Simulation summary

## clean Ru(0001), tetraisopropoxohafnium adsorbed, 1.57 nm² cell
r²SCAN+rVV10 results
μ_cell(after adsorption) − μ_cell(before adsorption), positive for the positive end outward: 1.16 e Å
ΔΦ: -1.35 eV
zero-point vibrational energy correction to E_ads: -0.08 eV
ΔS_ads (harmonic, 250 °C, 1 bar): -277 J/(mol K)

## gaseous GeMe3(iPr), name: isopropyltrimethylgermane
PBE0-D3(BJ)//ωB97X-D3(BJ) results
remark: not checked against measurements
vertical ionization energy: 9.02 eV
adiabatic ionization energy (AIE): 8.02 eV

## 2H-WSe2 (P63/mmc, hexagonal), Zn replacing W, in the growth that favours it most, with chemical potentials relative to the elements of -1.66 eV for Zn and -1.83 eV for W
r²SCAN+rVV10 with HSE06 band edges results
remark: the defect may not keep this charge in a larger cell; not checked against measurements
defect formation energy ΔH_D,q (q = +2, E_F = E_V): 4.32 eV

## amorphous SiO2 with 4.1 OH per 100 Å² of surface, tetrakis(dimethylamido)hafnium adsorbed on a full inhibitor layer of butyltrihydroxysilane (bound by Si(nBu)(OH)3 + H* → SiC4H11O2* + H2O; 2.8 per nm²), 1.45 nm² cell
ωB97M-V//r²SCAN+rVV10 results
remark: not checked against measurements; one patch of a glass that a learned potential made; the slab has a lower form
molecular ΔE_ads (negative for binding): -1.58 eV

## reaction CuCl* + Al* → AlCl* + Cu* on Cu(111)
harmonic transition-state theory on r²SCAN+rVV10//rev-vdW-DF2 results
remark: the same calculation in rev-vdW-DF2 missed its lab check on barriers; the saddle is only one stage's, and another may be higher; DFT didn't follow the whole path
log10(k_rev/s⁻¹) at 300 °C, per site at unit coverages: 6.2

## substitutional N at the O site in amorphous InGaZnO4, at an O site originally bonded to Ga at 1.84 Å, Ga at 1.88 Å, Zn at 2.03 Å
DD-PBE0 results
remark: a learned potential made the glass; not checked against measurements, and a related check on crystals missed; one site in one model
transition level ε(1-/1+) measured down from the CBM: 1.30 eV
transition level ε(1-/1+) measured from the VBM: 2.21 eV

## the gas-phase dissociation SiCl(OEt) → Si(OEt) + Cl
CCSD(T)//ωB97X-D3(BJ) results
remark: not checked against measurements
bond dissociation energy D_0: 4.62 eV

## CH2C(CH2)NC* → CH2CCH2* + CN* reaction on nickel-terminated δ-Ni2Si(100) (axes b < a < c)
rev-vdW-DF2 results
N–C distance in the transition state, breaking bond: 2.20 Å
magnitude of the imaginary vibrational wavenumber at the saddle point, slab kept rigid: 349 cm⁻¹
net charge on the adsorbate at the saddle point (Bader partitioning): -0.56 e
zero-point vibrational energy correction to the forward reaction barrier: -0.11 eV

## W segregant at the Ti-terminated Ru(0001)/TiN(111) coincidence interface, one solute atom per 1.01 nm², matched at 16:13 surface cells, rotated by 13.9°, TiN strained by 0.3% and 0.3%
r2SCAN results
remark: this method missed its lab check; an idealized interface, with no sites tried inside the TiN; the conductor would break within itself first
solute-induced change in the work of separation per solute atom in the Rice-Wang model, solute on the TiN side after fracture (negative = embrittling): 3.19 eV
change in work of separation per unit area, solute on the TiN fracture surface: 0.50 J/m^2

## HF-induced splitting of Sn(OH)3-OSn(OH)3 (SnO2 model cluster) at its Sn–O bond under aqueous conditions, 2 further explicit waters, etchant at 1 mol/L, a path on which the metal first binds the new group
ωB97M-V/SMD//B3LYP-D4 results
remark: this method missed its lab check; the change with temperature is unreliable; the metal has fewer neighbors than in many solids, so may react far more easily than its film; the metal may hold too few waters; ωB97M-V's barriers on metals are below measured ones; forms with a further bridge, which can be much lower, were left out
ΔG‡(80 °C, largest rise from reactants or any earlier minimum): 44.0 kJ mol⁻¹
log₁₀(k_TST/s⁻¹) per bond (80 °C, [etchant] = 1 M): 6.4

## monoclinic HfO2 (P21/c, monoclinic), Au replacing Hf, net spin 1 μB at charge -2 and 0 μB at charge -3
DD-r²SCAN results
remark: it has rearranged away from the named sites; such values missed their lab check
relaxation energy in charge state -2, from the equilibrium geometry of charge state -3: 2.24 eV
relaxation energy in charge state -3, from the equilibrium geometry of charge state -2: 1.66 eV

## rutile polymorph of TiO2, (100) film at +3% biaxial strain, space group Pnn2
HSE06 on r²SCAN+rVV10 geometries results
remark: not checked against measurements
calculated bandgap energy: 3.5 eV

## Ta in place of one Al atom 2.8 Å below the Al-terminated RuAl(100) surface
BEEF-vdW on rescaled rev-vdW-DF2 geometries results
remark: the same calculation in rev-vdW-DF2 missed its lab check on pure metals
substitution energy of Ta for Al relative to bulk Ta and bulk Al: -0.20 eV
ΔE_seg (this site minus the equivalent site at 5.8 Å depth): 0.22 eV

## gas-phase ion-pair formation e⁻ + HfF2(NMe2)2 → HfF2(NMe2)⁺ + NMe2⁻ + e⁻
PBE0-D3(BJ)//ωB97X-D3(BJ) results
remark: not checked against measurements
thermodynamic threshold (T = 0 K): 10.31 eV

## dissociative attachment of a free electron to CHF3 (gas phase, products CHF2⁻ and F)
CCSD(T)//ωB97X-D3(BJ) results
remark: not checked against measurements
thermodynamic threshold (T = 0 K): 4.72 eV

## ZrN (Fm-3m, cubic), freestanding (100) thin film (t = 1.83 nm), 8 atomic layers
PBEsol on rescaled r²SCAN geometries results
remark: this method missed its lab check on elements' work functions
work function Φ: 2.35 eV